| Formula | Space group | Theory | Result |
|---|---|---|---|
| Rh14IrPt | #38 | r²SCAN | nearest neighbours (Rh–Rh) 2.67 Å; nearest neighbours (Rh–Ir) 2.69 Å; nearest neighbours (Rh–Pt) 2.69 Å |
| CsPbCrCl6 | P312 | r2SCAN+U+rVV10 | field gradient Vzz (Cs) -5.03 ×10²¹ V/m²; field gradient's asymmetry (Cs) 0.00; quadrupole coupling size (Cs) 0.417 MHz; highest NQR line (Cs) 0.089 MHz; field gradient Vzz (Pb) 10.4 ×10²¹ V/m²; field gradient's asymmetry (Pb) 0.01 |